First-principles data

Within r²SCAN (our DFT code, on a learned potential's structure, mesh ang: 32), the C-doped Cu Σ5(210) GB (interstitial site 2) is found to have a segregation energy per defect of -0.94 eV.
a (10-15) GB in Ru (configuration 2) with interstitial O at site 2 was studied in LDA (VASP, on a learned potential's structure, mesh ang: 32), where its segregation energy per defect equals -2.25 eV.
Within ωB97M-V (Psi4, basis: jun-cc-pV(Q+d)Z), Si(OH)2 insertion into H3Si-SiH3 is found to have an overall reaction energy of -90.26 kJ/mol.
Within HSE06 (VASP, on relaxed structures, arrangements: 3, test path: True), gallium diffusion via the Si⁰–Si²⁺–O pathway at the SiO2/Si(110) interface (model E, entry 32, d(Si–Si) = 2.33 Å, ∠Si–O–Si = 138°) is found to have a migration barrier of 0.58 eV.
oxygen adsorbed on +2%-strained Pt(111) after dosing 1000 L O2 at 280 K was studied in r²SCAN (VASP), where its E_ads of the last O atoms equals -1.37 eV and its average adsorption energy per O atom equals -1.37 eV.
Within DFT (r2SCAN), the S-doped Cu Σ17(530) grain boundary (tight substitutional site) is found to have a segregation energy per defect of -1.10 eV, a grain boundary energy of 0.47 J m⁻², a grain boundary expansion of 0.641 Å and a specific grain boundary resistance of 0.498 fΩ m².
Within DFT (r2SCAN), a Σ3 (111) twin boundary in iridium with sulfur replacing the host atom at one spacious site per 3 boundary unit cells is found to have a segregation energy per defect of -0.42 eV and a grain boundary expansion of 0.800 Å.
Within HSE06 (CP2K, on relaxed structures, arrangements: 3), Si migration along the Si²⁺–O–Si⁴⁺ path at the Si(001)/SiO2 interface (model A, across-type path 19, Si–O–Si angle 144°) is found to have a formation energy (reference: atom in c-Si) of 4.31 eV.
Within CCSD(T) at the basis limit, SiClBr insertion into H3Si-NH2 is found to have a barrier to insertion of 4.94 kJ/mol and an overall reaction energy of -163.02 kJ/mol.
Within r²SCAN (VASP, relaxed), substitutional P on Si site 3 (4 Ti and 2 Si neighbors) in layer 1 of the a-Ti0.50Si0.50/Si interface (sample 7) is found to have an E_seg relative to the bulk of -1.25 eV, a shift in the Schottky barrier for electrons of -0.06 eV and a ΔV on dopant incorporation of -0.744 Å^3.
a (11-23) Ru GB with C solute in interstitial void 2 was studied in r²SCAN (CP2K, on a learned potential's structure, mesh ang: 28, transmission mesh ang: 130), where its specific grain boundary resistance equals 0.543 fΩ m².
a-Ni0.50Si0.50/Si interface model 1 with Sb_Si in plane 4 (site 1, 4 Si in the first shell) was studied in DFT (r2SCAN), where its ΔV on dopant incorporation equals 7.24 Å^3, its energy remaining after the dopant is removed equals 0.0014 eV and its abs(ΔV) remaining after removal of the dopant equals 0.067 Å^3.
a-Pt0.50Si0.50/Si interface model 3 with As_Si in plane 4 (site 1, 4 Si in the first shell) was studied in r²SCAN (VASP, relaxed), where its E_seg relative to the bulk equals -0.69 eV, its shift in the Schottky barrier for electrons equals -0.911 eV and its ΔV on dopant incorporation equals 2.75 Å^3.
Within r²SCAN (VASP, relaxed, cells: 2), a-Co0.50Si0.50/Si interface model 2 with P_Si in plane 3 (site 3, 4 Si in the first shell) is found to have an E_seg relative to the bulk of -0.73 eV, a shift in the Schottky barrier for electrons of -0.550 eV and a ΔV on dopant incorporation of -1.39 Å^3.
the As jump along Si(0)–Si(II)–O at a rough interface between Si(001) and SiO2 (case 27, Si–Si distance 2.45 Å, Si–O–Si angle 142°) was studied in PET-MAD (a learned potential), where its energy difference for the hop (final minus initial) equals 1.14 eV and its migration barrier equals 1.98 eV.
Within CCSD(T) at the basis limit, ClH2Si–F bond activation via AlF insertion is found to have a complex binding energy of 14.91 kJ/mol, a barrier to insertion of 86.68 kJ/mol and an overall reaction energy of -92.05 kJ/mol.